r2SCAN meta-GGA run on Si-doped Σ3 (112)[1-10] symmetric tilt grain boundary of fcc Ir, one solute atom per 0.72 nm² (remark: this method missed its lab check) finished: minimum segregation energy over all sites, relative to a substitutional site in bulk Ir (negative if bound) = -0.50 eV